When Rb<sub>2</sub>PbCuF<sub>6</sub> [I4/m] is calculated with r²SCAN+U, the 4p orbital population per Rb atom (occupied states) is 6.0, the rubidium 4p band centre (filled states only, valence band top at zero) is -9.29 eV, the 6s orbital population per Pb atom (occupied states) is 1.8, the lead 6s band centre (filled states only, valence band top at zero) is -5.25 eV, the 6p orbital population per Pb atom (occupied states) is 0.7 and the lead 6p band centre (filled states only, valence band top at zero) is -4.27 eV.
When Pt<sub>2</sub>GeBi<sub>3</sub> [Pm] is calculated with r²SCAN+rVV10, the E<sub>f</sub> is -0.25 eV atom⁻¹.